Calculated properties

According to B3LYP-D4/C-PCM, the aqueous oxidation of the Si-Ge bond of Si(GeH3)(OH)2-GeH3 (a cluster model of SiGe) by peracetic acid with HF (3 further explicit waters, etchant at 1 mol/L, its parts already together, multistep oxidation) (remark: this method missed its lab check; ωB97M-V's barriers for Ge and SiGe are far above those from measured etch rates) has a free energy difference at 25 °C between the two points that fix the ωB97M-V barrier (upper minus lower) of 67.8 kJ mol⁻¹.
According to B3LYP-D4/C-PCM, F⁻ attack on a Si(OH)2F-OSi(OH)3 cluster representing SiO2 with Si–O bond rupture in aqueous medium (3 additional explicit water molecules, 1 M etchant, associative mechanism) (remark: this method missed its lab check) has a free energy difference at 25 °C between the two points that fix the ωB97M-V barrier (upper minus lower) of 57.5 kJ mol⁻¹.